Computed values

| compound | space group | case | method | result |
|---|---|---|---|---|
| Ba<sub>3</sub>Li<sub>2</sub>Zn | P4/mmm | - | GGA-PBEsol | lowest optical phonon at the zone centre (negative if imaginary) 36.21 cm⁻¹; resistivity from phonons at 300 K (in the basal plane) 82.16 μΩ cm; resistivity from phonons at 300 K (along c) 106.7 μΩ cm; electron-phonon coupling constant λ 0.692; electrons' mean free path at 300 K 2.340 nm |
| Ti3Ir2NiSi3 | P-62m | - | GGA-PBEsol | lowest optical phonon at the zone centre (negative if imaginary) 86.13 cm⁻¹ |
| Ga<sub>2</sub>SiS | I-42d | - | PET-OMat-S (machine-learned potential) | lowest optical phonon at the zone centre (negative if imaginary) 82.00 cm⁻¹ |
| fluorite-type PtAl2 | Fm-3m | +2.4% uniaxial strain along [111] | SevenNet-l3i5 (machine-learned potential) | lowest optical phonon at the zone centre (negative if imaginary) 190.8 cm⁻¹ |
| Ba<sub>3</sub>Sc<sub>2</sub>Cu<sub>2</sub>O<sub>5</sub>S<sub>2</sub> | I4/mmm | - | HISS | lowest optical phonon at the zone centre (negative if imaginary) 61.89 cm⁻¹ |
| Li<sub>2</sub>TiCl<sub>6</sub> | R-3 | - | rVV10 | lowest optical phonon at the zone centre (negative if imaginary) 93.51 cm⁻¹ |
| RbLiZnS2 | C2/c | +3% biaxial strain in the (100) plane | GGA-PBEsol | lowest optical phonon at the zone centre (negative if imaginary) 39.99 cm⁻¹; mean electronic relative permittivity 4.446; long-wavelength refractive index (mean over directions) 2.108 |
| CrPt<sub>2</sub>Pd | P4/mmm | - | GGA-PBEsol | lowest optical phonon at the zone centre (negative if imaginary) 117.1 cm⁻¹ |